First-principles data

Co7Pb [I4/mmm]
functional: EAM (force field)
bulk modulus: 150 GPa

Ni3Fe [I4/mmm], on the lattice of Ni3Sn
functional: DFT-PBEsol
bulk modulus: 93 GPa

MgIr2Ge2 [Pmmn]
functional: DFT-PBEsol
bulk modulus: 153 GPa

NaRuS3 [R-3]
functional: MACE-MPA-0 (machine-learned potential)
bulk modulus: 26 GPa

HfTaCr2C4 [R-3m]
functional: PET-OMat-S (machine-learned potential)
bulk modulus: 214 GPa

Mn2CoMg [F-43m]
functional: DFT-PBEsol
remark: not the ground state
bulk modulus: 128 GPa

TaCl3Br [C2/m]
functional: HSE06+D3(BJ)
bulk modulus: 20 GPa

Cd3Hg2ZnSe6 [P3m1]
functional: DFT-PBEsol
bulk modulus: 53 GPa